Calculated properties

According to vdW-DF2, monoclinic Al8P5Bi3 (Pm, no. 6) (remark: doubtful: it includes the strain energy of another functional's geometry) has an E_form of -0.45 eV atom⁻¹.
At the DFT-LDA level, triclinic Zn7Ga3 (P-1, no. 2) (remark: doubtful: it includes the strain energy of another functional's geometry) shows an E_form of 0.05 eV atom⁻¹.